DFT results

- YTa3O9 (P1, triclinic): r2SCAN + SOC spin splitting ΔEVB 2 meV, conduction-band spin splitting 7 meV, spin-splitting strength α in the conduction band 0.15 eV Å
- CuAlZrS4 (Imma): r2SCAN + SOC spin splitting ΔEVB 0.00 meV, valence-band spin-splitting coefficient α 0.00 eV Å, conduction-band spin splitting 0.00 meV, spin-splitting strength α in the conduction band 0.00 eV Å
- C13H14N2O3S (P-1, triclinic): r2SCAN+rVV10 number of electrons in occupied 2p states per N atom 3.5, N 2p-band center vs. VBM (occupied states) -6.11 eV, number of electrons in occupied 3p states per S atom 4.4, S 3p-band center vs. VBM (occupied states) -1.52 eV
- Ca2Ni3PtSn4 (P-4m2, tetragonal): r²SCAN volume-specific absorption cross-section σ_abs/V of a small sphere in H₂O (400–700 nm) 27 μm²/μm³, volume-specific absorption cross-section σ_abs/V of a small sphere in H₂O (700–1350 nm) 5.7 μm²/μm³
- Cu15Al4Si (P4/mmm): r²SCAN plasma frequency 7.60 eV, r.m.s. Fermi speed 9.79 ×10⁵ m/s, ρ0 × λ 8.63 ×10⁻¹⁶ Ω m², smallest principal plasma frequency 7.10 eV, largest principal plasma frequency 7.84 eV, figure of merit ρλ along the optimal transport axis 8.08 ×10⁻¹⁶ Ω m²
- KSeF6 (R-3m): HSE maximum absolute local magnetic moment on Se (atomic-sphere integration) 0.16 μ_B, maximum absolute local magnetic moment on F (atomic-sphere integration) 0.13 μ_B
- CrTaO4 (P2_1/c, monoclinic): r2SCAN+U absolute value of eQV_zz/h at the tantalum nucleus 1828 MHz, highest zero-field quadrupole resonance frequency of the Ta nuclei 392 MHz
- Ba2C (P4/mmm): r²SCAN density of electronic states at εF 0.69 per eV per atom
- Ba5Ga (P4/mmm, tetragonal): r²SCAN distance between the nearest barium and gallium atoms 3.52 angstrom, shortest Ba–Ba bond length 3.78 angstrom
- K4ScPu3Te8 (R-3m, rhombohedral): r2SCAN+rVV10 formation enthalpy -1.46 eV/atom
- C24H10F10Hg (P-1, triclinic): r2SCAN+rVV10 number of electrons in occupied 2p states per F atom 5.3, F 2p-band center vs. VBM (occupied states) -6.35 eV
- ordered W0.5Mo0.5 (P-1, triclinic): r²SCAN worst-axis ρ0λ 8.61 ×10⁻¹⁶ Ω m²
- C18H28N2Si2 (P-1): r2SCAN+rVV10 computed energy band gap 3.18 eV
- Y2Th (R-3m, rhombohedral): r²SCAN plasma frequency 4.05 eV, r.m.s. Fermi speed 4.34 ×10⁵ m/s, ρ0 × λ 13.7 ×10⁻¹⁶ Ω m², smallest principal plasma frequency 3.48 eV, largest principal plasma frequency 4.30 eV, figure of merit ρλ along the optimal transport axis 12.3 ×10⁻¹⁶ Ω m²
- Sr4AgAu (P4/mmm): r²SCAN interband contribution to ε2 at 0.5 eV 44, interband contribution to ε2 at 0.75 eV 33, interband contribution to ε2 at 1 eV 19, interband contribution to ε2 at 1.25 eV 18, interband contribution to ε2 at 1.5 eV 18, interband contribution to ε2 at 2 eV 9.2
- Nb6AuAl (Pm-3, cubic): r²SCAN C11 301 GPa, C12 115 GPa, C44 48.4 GPa
- ordered RbSe0.5S0.5 (Cmcm, orthorhombic): HSE computed energy band gap 2.04 eV
- BaRhCuSb2 (P4/nmm, tetragonal): r²SCAN Vzz at the Cu nucleus 0.19 ×10²¹ V/m², EFG asymmetry parameter η at the Cu site 0.00, absolute value of eQV_zz/h at the copper nucleus 1.01 MHz, highest zero-field quadrupole resonance frequency of the Cu nuclei 0.506 MHz
- PdPt3Ga (Cmcm, orthorhombic): r²SCAN distance between the nearest platinum and gallium atoms 2.65 angstrom, distance between the nearest palladium and platinum atoms 2.72 angstrom
- CsSnSb (P6_3mc, hexagonal): r2SCAN+rVV10 distance to the convex hull 0.0 meV/atom, cohesive energy per atom 2.80 eV/atom, crystallographic density Dx 5.08 g/cc, spin-orbit-corrected formation energy per atom -0.453 eV/atom
- C5H4ClNO (Fdd2, orthorhombic): r2SCAN+rVV10 electron density-of-states effective mass 5.2 m₀, effective conduction band density of states (300 K) 2.9e+20 cm⁻³, energy separation to the next conduction band 0.00 eV, hole effective mass 19 m₀, m*_DOS,h 17 m₀, effective density of states for holes at T = 300 K 1.7e+21 cm⁻³
- La2Cu4GaSi3 (P-4m2): r²SCAN average net Bader charge per La atom 1.52 e, average net Bader charge per Cu atom -0.42 e, average net Bader charge per Ga atom -0.04 e, average net Bader charge per Si atom -0.45 e
- MnCoB2 (Amm2, orthorhombic): r²SCAN logarithmic volume derivative of the magnetic moment 1.30, bulk modulus −V(∂P/∂V) 233 GPa
- LaY4Bi5 (Immm, orthorhombic): r2SCAN+rVV10 average net Bader charge per La atom 1.53 e, average net Bader charge per Y atom 1.71 e, average net Bader charge per Bi atom -1.67 e
- CaMgPt2Ga2 (P-3m1): r²SCAN bulk modulus K 86 GPa
- Sr2Pd2Pt2P3 (I-4m2, tetragonal): r²SCAN average interband contribution to Im(ε) in the 800–2500 nm range 20
- C10H14CdN4O4 (P-1): r2SCAN+rVV10 energy spacing of the two uppermost valence bands 0.17 eV
- TaPd5Al4 (P4/mmm, tetragonal): r²SCAN interband contribution to ε2 at 0.5 eV 53, interband contribution to ε2 at 0.75 eV 34, interband contribution to ε2 at 1 eV 19, interband contribution to ε2 at 1.25 eV 10, interband contribution to ε2 at 1.5 eV 6.4, interband contribution to ε2 at 2 eV 7.1
- Li3TmSc2Se6 (C2/m, monoclinic): r²SCAN electron density-of-states effective mass 1.4 m₀, effective conduction band density of states (300 K) 4e+19 cm⁻³, energy separation to the next conduction band 0.30 eV, hole effective mass 0.70 m₀, m*_DOS,h 1.8 m₀, effective density of states for holes at T = 300 K 5.8e+19 cm⁻³
- Ca2SiN2 (Cmce, orthorhombic): r²SCAN solar absorptance at zero transmittance 71 %, visible light transmittance of a 10 nm film 82 %, width of the hyperbolic frequency range 1.36 eV, average interband contribution to Im(ε) in the 800–2500 nm range 2.0
- V3Cr4Mn (P4/mmm, tetragonal): r²SCAN interband contribution to ε2 at 0.5 eV 56, interband contribution to ε2 at 0.75 eV 33, interband contribution to ε2 at 1 eV 26, interband contribution to ε2 at 1.25 eV 18, interband contribution to ε2 at 1.5 eV 16, interband contribution to ε2 at 2 eV 26
- Ba2AuAl (R3m, rhombohedral): r2SCAN+rVV10 real part of the dielectric constant at a wavelength of 633 nm -8.2, imaginary permittivity ε″ at 633 nm 8.3